First-principles data

crystal; space group; system; functional; remark; result
4H-silicon carbide; No. 186; Al-for-C substitution (Al_C), 4H polytype, C(h) site, +4 charge state, 1 unpaired electron, off-site Al akin to an interstitial adjacent to a vacancy, 1×10^20 cm⁻³ defects, no phonon–carrier scattering; PBEsol (partly with r2SCAN force constants) + T-matrix and Boltzmann transport; "the same calculation in r2SCAN missed its lab check on dopants that give free carriers; the defect's scattering is probably a little low; leaves out scattering by the defect's spin or reorientation; rough, as its electronic state depends on the k-points; sensitive to a small gap between the defect's levels"; "average phonon-defect relaxation rate 1/τ at 2 THz, force-constant change only 2.6 ns⁻¹; average phonon-defect relaxation rate 1/τ at 3 THz, force-constant change only 21 ns⁻¹; average phonon-defect relaxation rate 1/τ at 4 THz, force-constant change only 140 ns⁻¹; average phonon-defect relaxation rate 1/τ at 6 THz, force-constant change only 350 ns⁻¹; average phonon-defect relaxation rate 1/τ at 8 THz, force-constant change only 180 ns⁻¹; average phonon-defect relaxation rate 1/τ at 12 THz, force-constant change only 200 ns⁻¹"
rutile SnO2; P42/mnm; Cl on O's site, charge +1, no free-carrier scattering, 1e20 defects/cm³; HSE06 (partly with r2SCAN force constants) + T-matrix and Boltzmann transport; "the same calculation in r2SCAN missed its lab check on dopants that give free carriers; the defect's scattering is probably a little low; rough, as an atom is too loosely held to be harmonic"; "average phonon-defect relaxation rate 1/τ at 1.5 THz, force-constant change only 2.8 ns⁻¹; average phonon-defect relaxation rate 1/τ at 2 THz, force-constant change only 3.0 ns⁻¹; average phonon-defect relaxation rate 1/τ at 3 THz, force-constant change only 41 ns⁻¹; average phonon-defect relaxation rate 1/τ at 4 THz, force-constant change only 41 ns⁻¹; average phonon-defect relaxation rate 1/τ at 6 THz, force-constant change only 59 ns⁻¹; average phonon-defect relaxation rate 1/τ at 8 THz, force-constant change only 72 ns⁻¹"
zinc telluride; -; Ge-for-Zn substitution (Ge_Zn), N_defect = 1E+20 cm-3, zero defect charge; PBEsol (partly with r2SCAN force constants) + T-matrix and Boltzmann transport; "the same calculation in r2SCAN missed its lab check; from a small supercell, whose images affect the defect strongly"; "average phonon-defect relaxation rate 1/τ at 0.5 THz, force-constant change only 1.9 ns⁻¹; average phonon-defect relaxation rate 1/τ at 1 THz, force-constant change only 160 ns⁻¹; average phonon-defect relaxation rate 1/τ at 1.5 THz, force-constant change only 52 ns⁻¹; average phonon-defect relaxation rate 1/τ at 2 THz, force-constant change only 38 ns⁻¹"
wurtzite ZnO; P63mc; Rh on Zn's site, neutral, 3 unpaired electrons, 1e20 defects/cm³; PBEsol (partly with r2SCAN force constants) + T-matrix and Boltzmann transport; "the same calculation in r2SCAN missed its lab check; leaves out scattering by the defect's spin or reorientation"; "average phonon-defect relaxation rate 1/τ at 1.5 THz, force-constant change only 170 ns⁻¹; average phonon-defect relaxation rate 1/τ at 2 THz, force-constant change only 51 ns⁻¹; average phonon-defect relaxation rate 1/τ at 3 THz, force-constant change only 41 ns⁻¹; average phonon-defect relaxation rate 1/τ at 4 THz, force-constant change only 41 ns⁻¹"
indium gallium zinc oxide; No. 160; B-for-In substitution (B_In), ordered structural model, 1×10²⁰ neutral defects per cm³, boron displaced from the lattice site on relaxation, like an interstitial with an adjacent vacancy; HSE06 (partly with r2SCAN force constants) + T-matrix and Boltzmann transport; "the same calculation in r2SCAN missed its lab check; the real, disordered material conducts heat much less well"; average phonon-defect relaxation rate 1/τ at 1.5 THz, force-constant change only 15 ns⁻¹
corundum-type gallium oxide; -; As-for-O substitution (As_O), 1E20 defects/cm3 of charge +5, As shifted off its lattice site (interstitial-like, adjacent vacancy), phonon scattering by carriers not included; PBEsol (partly with r2SCAN force constants) + T-matrix and Boltzmann transport; "the same calculation in r2SCAN missed its lab check on dopants that give free carriers; the defect's scattering is probably a little low"; "average phonon-defect relaxation rate 1/τ at 1.5 THz, force-constant change only 83 ns⁻¹; average phonon-defect relaxation rate 1/τ at 2 THz, force-constant change only 230 ns⁻¹; average phonon-defect relaxation rate 1/τ at 3 THz, force-constant change only 330 ns⁻¹; average phonon-defect relaxation rate 1/τ at 4 THz, force-constant change only 220 ns⁻¹; average phonon-defect relaxation rate 1/τ at 6 THz, force-constant change only 250 ns⁻¹; average phonon-defect relaxation rate 1/τ at 8 THz, force-constant change only 260 ns⁻¹"